When the (100) surface of Rb2CaCl2I2 in I4/mmm (5.3 Å film) is calculated with optB88-vdW, the conduction band minimum below the vacuum level is 1.43 eV.

We ran TPSS on substitutional Ag (site 1 of 3) in open-framework silicon (Si24) (with 2.78% silver) (remark: doubtful) and found that its cell spin magnetic moment is 1 μ_B.

When HfTi3Mo2C4N2 in C2 is calculated with DFT-HSE06, the calculated Eg is 0.00 eV.

When a 2D sheet of Sn4PtS5Se5 in Cm (2-layer slab) is calculated with HSE06+D3(BJ) (remark: doubtful), the conduction band minimum below the vacuum level is 4.86 eV.

When the (11-20) surface of MgAcReO6 in P312 (10.5 Å film) is calculated with SevenNet-0 (machine-learned potential), the surface formation energy is 0.74 J m-2.

When a Cd substitutional on Zn in Mg2ZnSb2 in P3m1 (1 in every 9 substituted) is calculated with HSEsol (remark: doubtful: the step to a band edge, which was taken from another method's bands, may not hold here), the calculated largest gap near EF is 0.241 eV and the calculated ε(lowest unoccupied) − ε(highest occupied) is 0.241 eV.

We ran DFT-HSE06 on the VCo4Al5(110) surface in P4/mmm (d_slab = 7.9 Å) and found that its calculated Eg is 0.00 eV.

We ran HISS on the (010) surface of Tl2HfSe3 in P21/m (4.0 Å film) and found that its calculated lowest direct band-gap energy E_dir is 3.111 eV.